C10H22Cl4Se2Sn (space group C2/c), at 2 GPa; r²SCAN+D3(BJ); mean electron effective mass: 3.16 m_e
alpha-Zn2V2O7 (space group C2/c); PBEsol (remark: doubtful); mean electron effective mass: 2.50 m_e
RbLiMoO4 (space group #159); PBEsol (remark: doubtful); mean electron effective mass: 4.47 m_e
Ag3AlGa2S6 (space group P31c); PBEsol; mean electron effective mass: 0.34 m_e
Mg2TiS4 (space group P-3m1); r2SCAN; mean electron effective mass: 0.65 m_e
SnS2 (space group R-3m), at 2 GPa; r²SCAN+D3(BJ); mean electron effective mass: 0.42 m_e
ZnTe (space group #181), under 8 GPa; GLLB-SC; mean electron effective mass: 0.23 m_e; vs measured: ZnTe (cubic (Td), F-43m) at ambient pressure: electron mass = 0.12 m_e (single crystal)
RbMgCuTe2 (space group #119); TM; mean electron effective mass: 0.19 m_e